DD-PBE0 on HSE06 geometries predicts that Cl on C's site in C (Fd-3m) (charge +1, spin 1, about C2v symmetry) (remark: such values missed their lab check; not corrected for spin contamination) has a spin-spin dipolar zero-field splitting parameter D of 3655 MHz and a magnitude of the zero-field splitting parameter E (spin-spin contribution only) of 973 MHz.
HSE06 gives Ga replacing Si adjacent to N replacing O in alpha-quartz silicon(IV) oxide (0 charge state, S = 1, near-C1 symmetry) (remark: such values missed their lab check; not corrected for spin contamination; values under 150 MHz may be the supercell's) a spin-spin dipolar zero-field splitting parameter D of 50732 MHz and a magnitude of the zero-field splitting parameter E (spin-spin contribution only) of 73 MHz.
PBEsol on HSE06 geometries gives As replacing Si adjacent to a missing Si atom in 4H-carborundum (P6₃mc) (4H phase, net charge -1, total spin 1, both on silicon k sites, approximate point group C1) (remark: such values missed their lab check; not corrected for spin contamination; D's sign means little) a spin-spin dipolar zero-field splitting parameter D of -1736 MHz and a magnitude of the zero-field splitting parameter E (spin-spin contribution only) of 535 MHz.